Calculated properties

[DFT-LDA] NbSe5 (space group Cmcm), atomically thin sheet, thickness 1 layer: calculated bandgap energy = 0.00 eV
[DFT (PBEsol)] FeNbS6Ta (space group P1): calculated bandgap energy = 1.20 eV
[TASK] CdHg2STe2 (space group Cmc21), (0 1 0) surface plane, film thickness 7.7 Å: calculated bandgap energy = 1.67 eV
[DFT-LDA] PbSe2Sn (space group R3m), atomically thin sheet, 3-layer slab: calculated bandgap energy = 0.00 eV